DFT results

* GaAl2InO6 (space group No. 6): GGA-PBE average electron effective mass 0.29 m0
* FeB-type TiSi(0 0 1), 7.5 Å thin film: PET-MAD-S 1.6 (machine-learned potential) surface energy σ 2.56 J m⁻²
* Cs4SnPb3I12 (space group No. 6): GGA-PBE E_form -1.16 eV per atom
* Zr2NbC2N (space group No. 164), molybdenum substituting for niobium, 1/4 substitution: LDA (remark: doubtful: it includes the strain energy of another functional's geometry) substitutional energy 1.26 eV
* TiTaSi4(1 1 0) (space group No. 22), 4.1 Å thin film: GGA-PBEsol (remark: doubtful) density of states within about 0.2 eV of the Fermi energy 0.691 states/eV per atom
* HfZrTi2N4 (space group No. 2), molybdenum substituting for titanium, 1/8 substitution: MACE-MPA-0 (machine-learned potential) substitutional energy 2.63 eV
* W3MoTe3Se5 (space group No. 6): r²SCAN (remark: doubtful: it includes the strain energy of another functional's geometry) formation energy referenced to the Pm phases of W3MoTe8 and W3MoSe8 -10.87 meV per atom
* Sr3Ca3Au2Hg2 (space group No. 38): GGA-PBEsol calculated band gap 0.00 eV